ordered PbS₀.₂₅Se₀.₂₅Te₀.₅ in C2/m, #12 (uniaxially strained by -0.75% along [100]) was studied in rev-vdW-DF2, where its strain energy equals 0.236 meV per atom and its axial stress under uniaxial loading (tensile positive) equals -0.321 GPa.

Within GGA-PBEsol, MgCuN in F-43m is found to have a calculated energy gap of 0.00 eV.

Within LDA, tungsten disulfide in P6₃/mmc, #194 (cell parameters taken from WSe₂) is found to have an elastic modulus C33 of 1.39 GPa, an elastic modulus C44 of 11.00 GPa and a Voigt-Reuss-Hill Poisson ratio ν_VRH of 0.144.

Within PET-OMat-S (machine-learned potential), a sheet of WSeTe (both in-plane lattice constants changed by +1%) (remark: without LO-TO splitting) is found to have a highest-frequency Γ mode without LO–TO splitting of 272 cm⁻¹.